{"formula": "trigonal Sc₂CCl₂", "sg": "P3̄m1", "case": "cell parameters taken from Ti₂CCl₂", "xc": "rVV10", "lowest optical phonon at the zone centre (negative if imaginary) [cm⁻¹]": 141.8}
{"formula": "rhombohedral AlGaZnO₄", "sg": "R3m", "xc": "PET-MAD-S 1.6+D3(BJ) (machine-learned potential)", "lowest optical phonon at the zone centre (negative if imaginary) [cm⁻¹]": 109.2}
{"formula": "wurtzite aluminum antimonide", "xc": "DFT (PBE)", "lowest optical phonon at the zone centre (negative if imaginary) [cm⁻¹]": 47.32}
{"formula": "cubic Sc₃NbN₄", "sg": "Pm3̄m", "xc": "PET-OMAD-S (machine-learned potential)", "lowest optical phonon at the zone centre (negative if imaginary) [cm⁻¹]": 226.6}
{"formula": "HgF2", "sg": "Fm-3m", "xc": "DFT (PBE)", "lowest optical phonon at the zone centre (negative if imaginary) [cm⁻¹]": 165.3}
{"formula": "SrHfSe₆", "case": "freestanding sheet", "xc": "DFT (PBE)", "lowest optical phonon at the zone centre (negative if imaginary) [cm⁻¹]": 30.51}
{"formula": "CuO", "sg": "P42/mmc", "xc": "PBE+D4", "lowest optical phonon at the zone centre (negative if imaginary) [cm⁻¹]": 167.4}
{"formula": "monoclinic Sn₄S₅Se₃", "sg": "Cm", "xc": "MACE-MPA-0 (machine-learned potential)", "lowest optical phonon at the zone centre (negative if imaginary) [cm⁻¹]": 51.56}
{"formula": "trigonal SrSnI₂", "sg": "P3̄m1", "xc": "SevenNet-l3i5 (machine-learned potential)", "lowest optical phonon at the zone centre (negative if imaginary) [cm⁻¹]": 19.41}
{"formula": "4H-SiC", "sg": "P63mc", "case": "at 9 GPa", "xc": "DFT (PBEsol)", "lowest optical phonon at the zone centre (negative if imaginary) [cm⁻¹]": 188.0, "mean electronic relative permittivity": 7.091, "experiment": "SiC (4H, P63mc) at ambient pressure: electronic permittivity 6.78 (along c)"}
{"formula": "tetragonal In₂AsSb", "sg": "P4̄m2", "xc": "PBE+D4", "lowest optical phonon at the zone centre (negative if imaginary) [cm⁻¹]": 38.44}
{"formula": "arsenic trisulfide", "case": "freestanding sheet, -2% in-plane uniaxial strain perpendicular to the shortest lattice vector", "xc": "PET-MAD-S 1.6 (machine-learned potential)", "remark": "doubtful: it relaxed to a cell whose proportions differ from the given one's by over 8%", "lowest optical phonon at the zone centre (negative if imaginary) [cm⁻¹]": 30.56}
{"formula": "cubic antiperovskite Ca₃PbO", "xc": "DFT-LDA", "remark": "doubtful", "lowest optical phonon at the zone centre (negative if imaginary) [cm⁻¹]": 105.7}
{"formula": "tetragonal Ba₈As₄OH₂", "sg": "I4/mmm", "xc": "MACE-MPA-0 (machine-learned potential)", "lowest optical phonon at the zone centre (negative if imaginary) [cm⁻¹]": -105.5}
{"formula": "hexagonal WSn₂", "sg": "P6₄22", "xc": "SevenNet-0 (machine-learned potential)", "lowest optical phonon at the zone centre (negative if imaginary) [cm⁻¹]": -85.83}
{"formula": "rhombohedral KSbN₂O₈", "sg": "R3̄", "xc": "PET-OMat-S (machine-learned potential)", "lowest optical phonon at the zone centre (negative if imaginary) [cm⁻¹]": -41.18}
{"formula": "trigonal ScCuTe₂", "sg": "P3m1", "case": "under uniaxial strain of -1% in the [112̄0] direction", "xc": "PET-OMat-S+D3(BJ) (machine-learned potential)", "lowest optical phonon at the zone centre (negative if imaginary) [cm⁻¹]": 70.00}
{"formula": "arsenic triselenide", "case": "freestanding sheet", "xc": "DFT-LDA", "lowest optical phonon at the zone centre (negative if imaginary) [cm⁻¹]": 22.02}
{"formula": "RhNiAl2", "sg": "P4/mmm", "xc": "DFT (PBEsol)", "lowest optical phonon at the zone centre (negative if imaginary) [cm⁻¹]": 154.4}
{"formula": "orthorhombic Sr₃Ni₂O₅", "sg": "Immm", "xc": "PET-OMat-S (machine-learned potential)", "lowest optical phonon at the zone centre (negative if imaginary) [cm⁻¹]": -75.68}
{"formula": "RuSTe", "sg": "Cm", "xc": "SevenNet-l3i5 (machine-learned potential)", "lowest optical phonon at the zone centre (negative if imaginary) [cm⁻¹]": 44.09}
{"formula": "trigonal Cs₂PbSiO₄", "sg": "P3̄m1", "xc": "MACE-MPA-0 (machine-learned potential)", "lowest optical phonon at the zone centre (negative if imaginary) [cm⁻¹]": -363.6}
{"formula": "monoclinic HfSnS₂Se₂", "sg": "P2/m", "case": "(100) biaxial strain, ε = +3%", "xc": "DFT-LDA", "lowest optical phonon at the zone centre (negative if imaginary) [cm⁻¹]": 44.00}
{"formula": "LuYTa2O8", "sg": "C2", "xc": "r2SCAN meta-GGA", "lowest optical phonon at the zone centre (negative if imaginary) [cm⁻¹]": 107.5}